Q: What does r2SCAN+rVV10 give for the clean Al(111) surface after uptake of 4.8 I atoms/nm² (0.83 nm² supercell)?
A: The total number of ruptured back bonds in the cell is 0.0.

Task: estimate the r2SCAN+rVV10 result for hydroxylated monoclinic HfO2(001), with 7.6 bridging OH per nm², after replacing 7.6 OH per nm² by Cl (1.05 nm² cell).
Answer: total number of ruptured back bonds in the cell 0.0